Computed values

- HfSiO4 (hafnium(IV) silicate) (space group I41/amd, No. 141), gallium dopant on a silicon site (Ga_{Si}): r2SCAN unpaired electron number in the q = 0 state 1, unpaired electron number in the q = -1 state 0.0, unpaired electron number in the q = -3 state 0.0
- Sn on S's site in free-standing monolayer 2H-WS2: HSE06 (remark: a lower bound, as the guest's own compounds aren't counted; not checked against measurements) formation enthalpy of the neutral defect, ΔHf(q = 0), W-rich, Sn chemical potential set by α-Sn 2.13 eV, formation enthalpy of the neutral defect, ΔHf(q = 0), S-rich, Sn chemical potential set by α-Sn 3.50 eV
- Cu2O(100) with 5.6 bridging OH per nm² (a model of copper's native oxide), reaction O-H* + CoCp2 → O-Co(C5H5)* + CpH (CoCp2 = bis(cyclopentadienyl)cobalt), 1.43 nm² cell, gas at 10 Pa: transition-state theory on r²SCAN+rVV10 (remark: this method missed its lab check on sticking probabilities; a spin crossing wasn't calculated) Ea(from adsorbed state, 250 °C) in the Arrhenius rate law 1.07 eV, log10 A (s⁻¹), reaction from the adsorbed state, 250 °C 11.6, log10 of the rate constant from the adsorbed state in s⁻¹ at 250 °C 1.3, log10 of the rate constant of the reverse reaction in s⁻¹ at 250 °C 8.4, base-10 logarithm of the reactive sticking coefficient, 250 °C -9.0
- InGaZnO4 in a low-density amorphous state at 5.24 g/cm³, Ga atom (with a share of the trapped electrons; neighbours O at 1.85, 1.91 and 1.93 Å; nearest metal In at 2.60 Å; 2.54 Å from the defect) at interstitial H (charge -1; as a hydroxyl; nearest metals Ga at 2.5 Å, In at 2.6 Å, In at 2.8 Å, In at 2.8 Å and In at 3.1 Å): r²SCAN ΔSCF (remark: not checked against measurements; a learned potential made the glass; metals trap two of the electrons, and in HSE06 such forms are almost never as stable as charge +1; without the cell's charged background, about 0.2 eV higher per unit of positive charge) ΔBE(Ga 2p) relative to the Ga mean in the defect-free film -0.13 eV
- gaseous GeMe3(OAc), name: (acetato)trimethylgermane: binary-encounter-Bethe (BEB) theory on Hartree-Fock orbitals with an ωB97M-V threshold (remark: not checked against measurements) maximum total electron-impact ionization cross section 19.0 Å², electron impact energy at maximum σ_ion 78 eV
- amorphous In-Ga-Zn oxide (In:Ga:Zn = 3:1:1), O atom (neighbours In at 2.11 Å (which has 5 O), In at 2.14 Å (4 O), In at 2.18 Å (6 O); 3.23 Å from the defect) at an O vacancy (charge +1; the missing O was bonded to 4 In; nearest metals In at 1.9 Å, In at 2.1 Å, In at 2.3 Å, In at 2.8 Å and Zn at 3.8 Å): LAK on r²SCAN geometries (remark: not checked against measurements; a learned potential made the glass; the structure isn't a minimum in HSE06; this form is never the stable one in HSE06) one-third of the trace of the ¹⁷O hyperfine tensor -59.1 MHz, smallest-magnitude principal value of the ¹⁷O hyperfine tensor -44.4 MHz, ¹⁷O hyperfine principal value (intermediate in magnitude) -44.8 MHz, largest-magnitude principal value of the ¹⁷O hyperfine tensor -88.2 MHz
- In-Ga-Zn oxide (amorphous, 5:1:3 metal atomic ratio), Zn atom (bonded to 4 O; 3.93 Å from the defect) at an O vacancy (charge +2; the missing O was bonded to 2 In, 1 Ga and 1 Zn; nearest metals In at 2.3 Å, In at 2.3 Å, Zn at 2.5 Å, Ga at 2.9 Å and In at 3.3 Å): LAK on r²SCAN geometries (remark: such values missed their lab check; a learned potential made the glass; the structure isn't a minimum in HSE06; includes a lasting rearrangement of the glass) ⁶⁷Zn NQCC (C_Q) 25.4 MHz
- In-Ga-Zn oxide (amorphous, 1:3:2 metal atomic ratio), In atom (neighbours O at 2.05, 2.06, 2.08 and 2.11 Å; nearest metal Zn at 3.10 Å; 3.49 Å from the defect) at interstitial H (charge +1; as a hydroxyl; nearest metals Zn at 2.5 Å, In at 2.7 Å, Zn at 2.8 Å, Ga at 3.0 Å and Zn at 3.0 Å): LAK on r²SCAN geometries (remark: such values missed their lab check, which had only other elements; a learned potential made the glass) ¹¹⁵In NMR quadrupolar coupling parameter C_Q 289 MHz, η (EFG) 0.18
- wurtzite-type GaN with magnesium substituted on 8.33% and zirconium on 8.33% of the cation sites, (0001) film at 0% biaxial strain, one quasi-random Ga40Mg4Zr4N48 cell, single domain: LDA (remark: not checked against measurements) elastic modulus C11 321 GPa, elastic modulus C12 138 GPa, elastic modulus C13 110 GPa, elastic modulus C33 324 GPa, elastic modulus C44 83 GPa
- structural model 2 of SiO2 on (110)-oriented Si, O atom (bonded to 2 Si at 1.61 to 1.68 Å with an angle of 152°; 3.5 Å from the defect's centre; at the interface) at a Si dangling bond (backed by three Si, a centre of the Pb family) (charge -1; 0.9 Å into the Si from the interface) in a stack: r²SCAN ΔSCF on HSE06 geometries (remark: atoms' shifts narrowly missed their lab check; one small model of the interface) O 1s core-level shift (CLS) referenced to the same atom in the defect-free cell -0.53 eV
- freestanding (100)-oriented film of rocksalt MgO (Fm-3m, 8 cation layers thick), 2×2 cell, with 4 HF taken up on each face per 35 Å² cell: r²SCAN+rVV10 (remark: not checked against measurements; it may have no barrier to the lower form; sensitive to the arrangement of H; only metastable) effective coordination number CN_eff for cation plane 7, starting from the termination with the higher vacuum level 6.0, effective coordination number CN_eff for cation plane 8, starting from the termination with the higher vacuum level 5.4
- adsorbate layer of AlCl on Al3Ta(110) with Al termination, 1.4 nm² cell: optB88-vdW//rev-vdW-DF2 (remark: not checked against measurements; at best metastable in rev-vdW-DF2) mean adsorption energy per adsorbate at 0.7 per nm² (negative values mean binding) -1.41 eV, mean adsorption energy per adsorbate at 7.2 per nm² (negative values mean binding) -1.83 eV, mean adsorption energy per adsorbate at 10.8 per nm² (negative values mean binding) -1.61 eV, mean adsorption energy per adsorbate at 11.5 per nm² (negative values mean binding) -1.50 eV
- bare TiN(100), tetrakis(dimethylamido)zirconium adsorbed on a full inhibitor layer of acetic acid (bound by AcOH → C2H3O2* + ½ H2; 5.6 per nm²), less one molecule per cell,, 1.78 nm² cell: transition-state theory on r²SCAN+rVV10 (remark: not checked against measurements; its electronic state is in doubt; with estimated vibrations) Arrhenius E_des for intact molecular desorption at 250 °C 1.11 eV, log10 of the pre-exponential factor for molecular desorption in s⁻¹ at 250 °C 19.0, log10[k_des,mol (s⁻¹)] at 150 °C 5.7, log10[k_des,mol (s⁻¹)] at 250 °C 8.3, log10[k_des,mol (s⁻¹)] at 350 °C 10.0
- CHC(C)CHCHC adspecies on the Si termination of NiSi2(111): r²SCAN+rVV10//rev-vdW-DF2 (remark: the same calculation in rev-vdW-DF2 missed its lab check; the surface itself rearranges) ΔE_form (ref. CH4(g) and H2(g)) 9.95 eV
- Heusler GaCu2Sc (space group Fm-3m, No. 225), r2SCAN structure: r²SCAN + Boltzmann transport with a constant mean free path (remark: not checked against measurements) orbital MR (B ⊥ I, Bλ = 100 T nm, three-axis average) 0.75 %, orbital MR (B ⊥ I, Bλ = 1000 T nm, three-axis average) 40 %, orbital magnetoresistance with field parallel to current (average of three axes, B times mean free path = 100 T nm) 0.25 %, orbital magnetoresistance with field parallel to current (average of three axes, B times mean free path = 1000 T nm) 5.1 %
- the gas-phase dissociation InHEt → InEt + H: ωB97M-V//ωB97X-D3(BJ) (remark: not checked against measurements) bond dissociation energy (BDE) at 0 K 1.47 eV
- CCHCHC(C)O(ads) → CCHCHCO(ads) + C(ads) on Ir(211): r²SCAN+rVV10//rev-vdW-DF2 (remark: the same calculation in rev-vdW-DF2 missed its lab check; the barrier may be far too high, as the path may not begin at the reactant's lowest pose) activation barrier relative to the adsorbed reactant 1.76 eV
- Cu adatom on Cu(1 ML)/Ta(110), pseudomorphic: transition-state theory on r²SCAN+rVV10 (remark: not checked against measurements; the search for paths was incomplete; the adatom is metastable, as it's lower once it enters or rearranges the surface; a saddle lies slightly off the traced path; the adatom is partly embedded, or the surface buckles under it; the added element's arrangement is assumed; the prefactor is assumed, and may be tenfold off; only a scale, as the barrier is under 3 kT) site-exchange rate per path with a top-layer atom, 25 °C 1.2e+12 s⁻¹, site-exchange rate per path with a top-layer atom, 100 °C 2e+12 s⁻¹, site-exchange rate per path with a top-layer atom, 250 °C 4.2e+12 s⁻¹, site-exchange rate per path with a top-layer atom, 400 °C 6.7e+12 s⁻¹
- TiAl (titanium monoaluminide) (space group P4/mmm, No. 123), diffusion of interstitial hydrogen, no tunneling, in the fastest direction, within the (001) plane, under 1 bar of H2, as if the solution stayed dilute and no compound formed: r²SCAN+rVV10 + harmonic transition-state theory on rescaled r²SCAN geometries and vibrations (remark: not checked against measurements; run without spin, though r2SCAN would give the crystal moments) common logarithm of the permeability coefficient in atoms per metre per second at 400 °C 15.9, common logarithm of the permeability coefficient in atoms per metre per second at 800 °C 17.1
- ion-pair production in the gas phase (e + ClO2F → ClOF⁺ + O⁻ + e): CCSD(T)//ωB97X-D3(BJ) (remark: not checked against measurements) thermodynamic threshold (T = 0 K) 12.33 eV
- NCHO* → NCO* + H* on Cu(111): harmonic transition-state theory on RPBE//rev-vdW-DF2 log10 k_fwd (s⁻¹) at 200 °C 5.7, log10 k_fwd (s⁻¹) at 300 °C 7.1, log10 k_fwd (s⁻¹) at 400 °C 8.2, log10 of the reverse reaction rate per site in s⁻¹ at unit coverages and 300 °C -0.3
- reaction Ru(EtCp)(dmpd)* → Ru(dmpd)* + (EtCp)* on Ru(0001) precovered with 0.6 dmpd per nm², 1.59 nm² cell, dmpd: 2,4-dimethylpentadienyl: r²SCAN+rVV10//rev-vdW-DF2 (remark: the same calculation in rev-vdW-DF2 missed its lab check on clean surfaces' barriers; DFT didn't follow the whole path; the saddle is mainly another motion than the bond's breaking; it binds differently on the clean surface; the clean surface's value is doubtful) transition-state energy relative to that on the clean surface, both referenced to the gas phase 0.64 eV
- one Ta atom on a substrate-free 1T-PtSe2 single layer with an isolated Se vacancy in the upper atomic plane of Se: rev-vdW-DF2 on r²SCAN+rVV10 geometries (remark: the same calculation in r2SCAN+rVV10 missed its lab check; a lower state that displaces an atom of the sheet isn't counted; a site away from the opening is lower) binding strength at the deepest site, measured from the isolated atom (positive if bound) 7.56 eV
- isolated neutral C–Sb diatomic system, lowest electronic state found, relative to the separate atoms: scalar-relativistic PBE0 (remark: not checked against measurements) E_int at R = 0.5 Å 661.6 eV, E_int at R = 0.6 Å 375.3 eV, E_int at R = 0.7 Å 221.4 eV, E_int at R = 0.8 Å 136.0 eV, E_int at R = 0.9 Å 86.29 eV, E_int at R = 1 Å 55.00 eV
- ion-pair production in the gas phase (e + SiHI → SiI⁺ + H⁻ + e): PBE0-D3(BJ)//ωB97X-D3(BJ) (remark: not checked against measurements) thermodynamic threshold (T = 0 K) 9.64 eV
- pristine wurtzite ZnO(10-10), reaction Hf(NEtMe)4 → Hf(NEtMe)3* + NEtMe* (dissociative adsorption), 1.34 nm² cell: r²SCAN+rVV10 (remark: not checked against measurements; charge probably enters the slab's conduction band, so it's sensitive to the k-mesh and method; other bonds change too) energy of the product relative to the separated reactants -3.52 eV
- Σ21 (4-21)[11-2] symmetric tilt grain boundary in bcc Nb: PBEsol (remark: not checked against measurements) interfacial work of separation 3.92 J m-2
- α-germanium, vacancy–fluorine defect pair (v_{Ge}–F_{i}), net spin 1 μB at charge 0 and 2 μB at charge -1: DD-r²SCAN + one-dimensional multiphonon theory with HSE06 coupling (remark: the spin is unsure; from an extrapolated curve; other routes probably dominate; such values missed their lab check badly, and real capture can be far faster) direct non-radiative multiphonon capture cross-section for electrons at room temperature, defect initially in charge state 0 1.9e-19 cm², hole-capture cross section of the -1 charge state at room temperature, direct multiphonon process 2.3e-16 cm²
- Yb-doped zinc-blende GaN (25% of cations replaced), stress-free, one quasi-random Ga36Yb12N48 cell: r²SCAN+rVV10 (remark: not checked against measurements) unit-cell parameter a 4.650 Å
- the third transition state in the aqueous cleavage of the Si-Ge bond of Si(OSiH3)2(GeH3)-GeH3 (a cluster model of SiGe under its native oxide) by HF, 3 further explicit waters, etchant at 1 mol/L, associative path; at this point: H transfer: B3LYP-D4/C-PCM length of the Si–Ge bond to the leaving group 4.248 Å, imaginary frequency magnitude 478 1/cm
- Si DB (back bonds: 2 Ge, 1 O) near the HfO2/SiO2/Si0.75Ge0.25(001) interface (Si0.75Ge0.25 pseudomorphic to Si), 0.4 Å into the Si0.75Ge0.25 from interface 4, the lower (001) face of Si0.75Ge0.25 against SiO2, total charge +1, reaction: Si-H + H on an anion → bare Si + H2: HSE06 (remark: one path at one site in one model; this method missed its lab check) transition state energy (ETS) with respect to the isolated neutral DB, gaseous H2 and a hole at the Si0.75Ge0.25 valence band edge 0.49 eV, final-state energy minus the summed energies of the lone neutral dangling bond, gas-phase H2 and a hole at the Si0.75Ge0.25 valence band edge -0.09 eV
- Ta3N5 (space group Cmcm), interstitial Ru: DD-RSH-CAM shortest Ru–N separation, defect charge +5 2.09 Å, shortest Ru–N separation, defect charge +4 2.13 Å, shortest Ru–N separation, defect charge +2 2.07 Å, shortest Ru–N separation, defect charge +1 2.14 Å, shortest Ru–N separation, defect charge 0 2.14 Å